Computed values

Compound  Symmetry  System  Functional  Defect formation energy [eV]
Sc2IrInO8  Cmmm, orthorhombic  neutral V_O (next to 1 In, 1 Ir and 1 Sc), 24-atom supercell, referenced to the pure elements  GGA-PBEsol  2.1